DFT results

* Ti-N bond breaking by aqueous HCl etchant on surface-oxidized Ti nitride (surface cluster model Ti(OH)₃-NH₂), via initial addition of the incoming ligand to the metal, 1 M etchant as a preformed complex, 3 added explicit waters: ωB97M-V/C-PCM//B3LYP-D4 (remark: this method missed its lab check; a lower path may exist; the metal has fewer neighbors than in many solids, so may react far more easily than its film; the metal may hold too few waters; ωB97M-V's barriers on metals are below measured ones) Gibbs energy barrier at 25 °C (largest rise from the reactants or any minimum reached first) 113.2 kJ/mol, log10 of the Eyring rate per bond in s⁻¹ (25 °C, 1 mol/L of preassociated etchant) -7.0
* aqueous Si(OH)₃-CH(SiH₃)₂ + HF₂⁻ reaction (Si-C bond broken, SiC or SiCO cluster model), 3 additional explicit water molecules, 1 M etchant, associative mechanism: ωB97M-V/SMD//B3LYP-D4 (remark: this method missed its lab check) Gibbs energy barrier at 25 °C (largest rise from the reactants or any minimum reached first) 118.0 kJ/mol, log10 of the Eyring rate per bond in s⁻¹ (25 °C, 1 mol/L of etchant) -7.9, log10 of the second-order Eyring rate constant per bond in L mol⁻¹ s⁻¹ (25 °C, dilute limit) -7.9
* the aqueous cleavage of the Ge-Ge bond of Ge(GeH3)(SiH3)(OH)-GeH3 (a cluster model of SiGe) by HF2⁻, 3 further explicit waters, etchant at 1 mol/L, direct path with no adduct: ωB97M-V/C-PCM//B3LYP-D4 (remark: this method missed its lab check; ωB97M-V's barriers for Ge and SiGe are far above those from measured etch rates) Gibbs energy barrier at 25 °C (largest rise from the reactants or any minimum reached first) 151.1 kJ/mol, log10 of the Eyring rate per bond in s⁻¹ (25 °C, 1 mol/L of etchant) -13.7
* the aqueous cleavage of the Si-Si bond of SiH(SiH3)(OH)-SiH3 (a cluster model of silicon) by water (helped by H3PO4), 3 further explicit waters, etchant at 1 mol/L, an alternative to the lowest path found, direct path with no adduct: LC-ωPBE-D3(BJ)/SMD//B3LYP-D4 (remark: this method missed its lab check) Gibbs energy barrier at 25 °C (largest rise from the reactants or any minimum reached first) 121.0 kJ/mol
* oxidative attack of H₂SO₅ on the Si–Si bond of Si(SiH₃)F₂–SiH₃ (a cluster representing silicon) in water, 3 more explicit waters, c(etchant) = 1 mol/L, etchant preassembled, oxidation in multiple steps: PBE0-D3(BJ)/SMD//B3LYP-D4 (remark: this method missed its lab check) Gibbs energy barrier at 25 °C (largest rise from the reactants or any minimum reached first) 67.7 kJ/mol, log10 of the Eyring rate per bond in s⁻¹ (25 °C, 1 mol/L of preassociated etchant) 0.9
* Zn-O bond cleavage in Zn(OH)(H₂O)₂-OSn(OH)₃ (a cluster model for In, Ga, Zn or Sn oxides such as IGZO or ITO) by aqueous HF, 3 extra explicit H2O, [etchant] = 1 M, incoming ligand coordinates to the metal first: ωB97M-V/C-PCM//B3LYP-D4 (remark: this method missed its lab check; the metal has fewer neighbors than in many solids, so may react far more easily than its film; the metal may hold too few waters; ωB97M-V's barriers on metals are below measured ones; forms with a further bridge, which can be much lower, were left out) Gibbs energy barrier at 25 °C (largest rise from the reactants or any minimum reached first) 49.8 kJ/mol, log10 of the Eyring rate per bond in s⁻¹ (25 °C, 1 mol/L of etchant) 4.1
* reaction of the F⁻ anion with Si(OSiH₃)₂(OH)–OH (model compound for SiO₂) that cleaves the Si–O linkage in water, 3 additional explicit water molecules, 1 M etchant, associative mechanism: DLPNO-CCSD(T)/CBS//B3LYP-D4 plus ωB97M-V/SMD solvation (remark: this method missed its lab check) Gibbs energy barrier at 25 °C (largest rise from the reactants or any minimum reached first) 95.1 kJ/mol, log10 of the Eyring rate per bond in s⁻¹ (25 °C, 1 mol/L of etchant) -3.9
* the aqueous cleavage of the Si-Si bond of Si(SiH3)2(OH)-SiH3 (a cluster model of silicon) by NH3, 3 further explicit waters, etchant at 1 mol/L, direct path with no adduct: PBE0-D3(BJ)/SMD//B3LYP-D4 (remark: this method missed its lab check) Gibbs energy barrier at 25 °C (largest rise from the reactants or any minimum reached first) 121.5 kJ/mol, log10 of the Eyring rate per bond in s⁻¹ (25 °C, 1 mol/L of etchant) -8.5
* aqueous Si–N bond cleavage by HF at a SiH-NH corner site of the Si₄(NH)₆ cage model of silicon nitride (other corners H-terminated), 3 additional explicit water molecules, 1 M etchant, direct pathway without an adduct, not the lowest path found: ωB97M-V/C-PCM//B3LYP-D4 (remark: this method missed its lab check; the vibrations don't confirm a saddle; ωB97M-V's Si-N barriers are far below those from measured etch rates) Gibbs energy barrier at 25 °C (largest rise from the reactants or any minimum reached first) 35.5 kJ/mol
* the aqueous cleavage of the Ge-O bond of Ge(OH)3-OGe(OH)3 (a cluster model of GeO2) by H2PO4⁻, 3 further explicit waters, etchant at 1 mol/L, an alternative to the lowest path found, associative path: r2SCAN-D4/SMD//B3LYP-D4 (remark: this method missed its lab check) Gibbs energy barrier at 25 °C (largest rise from the reactants or any minimum reached first) 36.6 kJ/mol
* Si–O bond scission in aqueous Si(OH)₃-OSi(OH)₃, a molecular model of SiO₂, by H2O with the aid of H₃PO₄, 3 additional explicit water molecules, 1 M etchant, associative mechanism: ωB97M-V/SMD//B3LYP-D4 (remark: this method missed its lab check; a lower path may exist) Gibbs energy barrier at 25 °C (largest rise from the reactants or any minimum reached first) 90.8 kJ/mol, log10 of the Eyring rate per bond in s⁻¹ (25 °C, 1 mol/L of etchant) -3.1, log10 of the second-order Eyring rate constant per bond in L mol⁻¹ s⁻¹ (25 °C, dilute limit) -3.1
* the aqueous oxidation of the Si-H bond of SiHF2-H by peracetic acid, 3 further explicit waters, etchant at 1 mol/L, multistep oxidation: r2SCAN-D4/SMD//B3LYP-D4 (remark: this method missed its lab check) Gibbs energy barrier at 25 °C (largest rise from the reactants or any minimum reached first) 25.1 kJ/mol, log10 of the Eyring rate per bond in s⁻¹ (25 °C, 1 mol/L of etchant) 8.4
* HF₂⁻ attack on SiH(SiH₃)₂-H (a cluster representing silicon) with Si–H cleavage in water, 2 additional explicit water molecules, 1 M etchant, associative mechanism: LC-ωPBE-D3(BJ)/SMD//B3LYP-D4 (remark: this method missed its lab check) Gibbs energy barrier at 25 °C (largest rise from the reactants or any minimum reached first) 82.5 kJ/mol, log10 of the Eyring rate per bond in s⁻¹ (25 °C, 1 mol/L of etchant) -1.7
* aqueous cleavage of the Si-O bond of SiH3-OSiH3 (a cluster model of hydrogen silsesquioxane) by water (helped by H3PO4), 3 additional explicit water molecules, 1 M etchant, associative pathway, not the lowest path found: r2SCAN-D4/SMD//B3LYP-D4 (remark: this method missed its lab check) Gibbs energy barrier at 25 °C (largest rise from the reactants or any minimum reached first) 76.4 kJ/mol
* aqueous cleavage of the Ti-N bond of Ti(OOH)(OH)2-NHTi(OH)3 (a cluster model of titanium nitride in peroxide) by HF with H3O⁺, via initial addition of the incoming ligand to the metal, 1 M etchant as a preformed complex, 3 added explicit waters: LC-ωPBE-D3(BJ)/SMD//B3LYP-D4 (remark: this method missed its lab check; rough, as its top isn't a saddle; the metal has fewer neighbors than in many solids, so may react far more easily than its film; the metal may hold too few waters; ωB97M-V's barriers on metals are below measured ones; forms with a further bridge, which can be much lower, were left out) Gibbs energy barrier at 25 °C (largest rise from the reactants or any minimum reached first) 27.4 kJ/mol, log10 of the Eyring rate per bond in s⁻¹ (25 °C, 1 mol/L of preassociated etchant) 8.0
* Si–Si bond cleavage by water in the Si cluster model SiH₂(OH)-SiH₂SiH₃ in the aqueous phase, 3 additional explicit water molecules, pure water, associative pathway, not the lowest one found: r2SCAN-D4/SMD//B3LYP-D4 (remark: this method missed its lab check) Gibbs energy barrier at 25 °C (largest rise from the reactants or any minimum reached first) 90.0 kJ/mol
* aqueous cleavage of the Ge-O bond of GeH2(GeH3)-OH (a cluster model of germanium) by H2O2 (keeping its O-O bond), 3 additional explicit water molecules, 1 M etchant, associative mechanism: LC-ωPBE-D3(BJ)/SMD//B3LYP-D4 (remark: this method missed its lab check) Gibbs energy barrier at 25 °C (largest rise from the reactants or any minimum reached first) 97.9 kJ/mol, log10 of the Eyring rate per bond in s⁻¹ (25 °C, 1 mol/L of etchant) -4.4
* aqueous cleavage of the Ge-O bond of Ge(OH)3-OSiH3 (a cluster model of SiGe's oxide) by HO2⁻ (keeping its O-O bond), 3 additional explicit water molecules, 1 M etchant, associative mechanism: PBE0-D3(BJ)/SMD//B3LYP-D4 (remark: this method missed its lab check) Gibbs energy barrier at 25 °C (largest rise from the reactants or any minimum reached first) 39.8 kJ/mol, log10 of the Eyring rate per bond in s⁻¹ (25 °C, 1 mol/L of etchant) 5.8
* NbO(OH)₂–ONbO(OH)₂ + H2O (aqueous Nb–O cleavage, Nb₂O₅ cluster model), model with 3 extra explicit waters, bond hydrolysis in pure water: ωB97M-V/SMD//B3LYP-D4 (remark: this method missed its lab check; the metal has fewer neighbors than in many solids, so may react far more easily than its film; the metal may hold too few waters; ωB97M-V's barriers on metals are below measured ones; forms with a further bridge, which can be much lower, were left out) Gibbs energy barrier at 25 °C (largest rise from the reactants or any minimum reached first) 52.9 kJ/mol, log10 of the Eyring rate per bond in s⁻¹ (25 °C, in pure water) 3.5
* breaking of the silicon-silicon bond in SiH₂(OH)-Si(SiH₃)₃ (a molecular model of silicon) by the OH⁻ ion in water, 3 additional explicit water molecules, 1 M etchant, associative mechanism: PBE0-D3(BJ)/SMD//B3LYP-D4 (remark: this method missed its lab check) Gibbs energy barrier at 25 °C (largest rise from the reactants or any minimum reached first) 64.2 kJ/mol, log10 of the Eyring rate per bond in s⁻¹ (25 °C, 1 mol/L of etchant) 1.5
* aqueous cleavage of the Ga-O bond of Ga(OH)2(H2O)-OSi(OH)3 (a cluster model of a silicate of Ga) by acid hydrolysis with H3O⁺, with 3 extra water molecules treated explicitly, 1 mol L⁻¹ etchant, via hydrolysis: PBE0-D3(BJ)/SMD//B3LYP-D4 (remark: this method missed its lab check; the metal has fewer neighbors than in many solids, so may react far more easily than its film; the metal may hold too few waters; ωB97M-V's barriers on metals are below measured ones; forms with a further bridge, which can be much lower, were left out) Gibbs energy barrier at 25 °C (largest rise from the reactants or any minimum reached first) 33.9 kJ/mol, log10 of the Eyring rate per bond in s⁻¹ (25 °C, 1 mol/L of etchant) 6.9
* Si–Si bond cleavage by water in the Si cluster model Si(SiH₃)₂(OH)-SiH₃ in the aqueous phase, 6 additional explicit water molecules, pure water, associative pathway, not the lowest one found: LC-ωPBE-D3(BJ)/SMD//B3LYP-D4 (remark: this method missed its lab check) Gibbs energy barrier at 25 °C (largest rise from the reactants or any minimum reached first) 117.4 kJ/mol
* aqueous Si-O bond breaking by two HF etchant molecules in the Si(CH₃)₃-OSiH₃ cluster model of low-k carbon-doped oxide, with 3 extra waters treated explicitly, 1 mol L⁻¹ preassembled etchant, direct pathway involving no adduct: PBE0-D3(BJ)/SMD//B3LYP-D4 (remark: this method missed its lab check) Gibbs energy barrier at 25 °C (largest rise from the reactants or any minimum reached first) 93.6 kJ/mol, log10 of the Eyring rate per bond in s⁻¹ (25 °C, 1 mol/L of preassociated etchant) -3.6
* aqueous-phase scission of the silicon–tin bond in SiH₃-SnH₃ (a molecular model for SiGeSn) by the OH⁻ ion, 3 additional explicit water molecules, 1 M etchant, direct pathway without an adduct, not the lowest path found: DLPNO-CCSD(T)/CBS//B3LYP-D4 plus ωB97M-V/SMD solvation (remark: this method missed its lab check; a structure keeps a stray imaginary mode) Gibbs energy barrier at 25 °C (largest rise from the reactants or any minimum reached first) 60.0 kJ/mol
* As-doped oxide etching by HF(aq) (cluster Si(OH)₃-OAs(OH)₂, Si-O bond broken), 3 additional explicit water molecules, 1 M etchant, associative mechanism: ωB97M-V/C-PCM//B3LYP-D4 (remark: this method missed its lab check) Gibbs energy barrier at 25 °C (largest rise from the reactants or any minimum reached first) 49.0 kJ/mol, log10 of the Eyring rate per bond in s⁻¹ (25 °C, 1 mol/L of etchant) 4.2
* aqueous cleavage of the Si-Cl bond of Si(OSiH3)3-Cl (a cluster model of SiO2 with leftover Cl) by HF, 1 M etchant, +3 explicit H2O, direct reaction, no adduct formed: r2SCAN-D4/SMD//B3LYP-D4 (remark: this method missed its lab check) Gibbs energy barrier at 25 °C (largest rise from the reactants or any minimum reached first) 49.9 kJ/mol, log10 of the Eyring rate per bond in s⁻¹ (25 °C, 1 mol/L of etchant) 4.0
* the aqueous oxidation of the Si-Si bond of SiH2(OH)-Si(GeH3)3 (a cluster model of SiGe) by peracetic acid, 3 further explicit waters, etchant at 1 mol/L, an alternative to the lowest path found, multistep oxidation: PBE0-D3(BJ)/SMD//B3LYP-D4 (remark: this method missed its lab check) Gibbs energy barrier at 25 °C (largest rise from the reactants or any minimum reached first) 72.2 kJ/mol
* scission of the Si-N bond of Si(NH₂)(OH)₂-N(SiH₃)₂ (a Si3N4 model cluster) by OH⁻ in aqueous solution, 3 additional explicit water molecules, 1 M etchant, associative mechanism: PBE0-D3(BJ)/SMD//B3LYP-D4 (remark: this method missed its lab check; ωB97M-V's Si-N barriers are far below those from measured etch rates) Gibbs energy barrier at 25 °C (largest rise from the reactants or any minimum reached first) 52.9 kJ/mol, log10 of the Eyring rate per bond in s⁻¹ (25 °C, 1 mol/L of etchant) 3.5
* aqueous-phase scission of the silicon–oxygen bond in Si(OSiH₃)F₂-OSiH₃ (a molecular model for SiO₂) by the NH₂O⁻ ion, 3 additional explicit water molecules, 1 M etchant, associative mechanism: r2SCAN-D4/SMD//B3LYP-D4 (remark: this method missed its lab check) Gibbs energy barrier at 25 °C (largest rise from the reactants or any minimum reached first) 61.7 kJ/mol, log10 of the Eyring rate per bond in s⁻¹ (25 °C, 1 mol/L of etchant) 2.0
* the aqueous cleavage of the Si-O bond of SiH(OH)2-OSiH3 (a cluster model of hydrogen silsesquioxane) by HF with H3O⁺, 3 further explicit waters, etchant at 1 mol/L, its parts already together, an alternative to the lowest path found, associative path: ωB97M-V/C-PCM//B3LYP-D4 (remark: this method missed its lab check) Gibbs energy barrier at 25 °C (largest rise from the reactants or any minimum reached first) 68.2 kJ/mol
* reaction of HF(aq) with the low-k SiOCH model cluster Si(CH₃)₂(OH)-OSiH₃ that cleaves the Si–O bond, 3 additional explicit water molecules, 1 M etchant, associative pathway, not the lowest path found: r2SCAN-D4/SMD//B3LYP-D4 (remark: this method missed its lab check) Gibbs energy barrier at 25 °C (largest rise from the reactants or any minimum reached first) 73.5 kJ/mol
* aqueous-phase scission of the tin–oxygen bond in Sn(OH)₃-OSn(OH)₃ (a molecular model for SnO₂) by the OH⁻ ion, no further explicit waters, etchant at 1 mol/L, hydrolysis: LC-ωPBE-D3(BJ)/SMD//B3LYP-D4 (remark: this method missed its lab check; the metal has fewer neighbors than in many solids, so may react far more easily than its film; the metal may hold too few waters; with so few waters the separated reactants lie too high, so the etchant seems too reactive; ωB97M-V's barriers on metals are below measured ones; forms with a further bridge, which can be much lower, were left out) Gibbs energy barrier at 25 °C (largest rise from the reactants or any minimum reached first) 101.1 kJ/mol, log10 of the Eyring rate per bond in s⁻¹ (25 °C, 1 mol/L of etchant) -4.9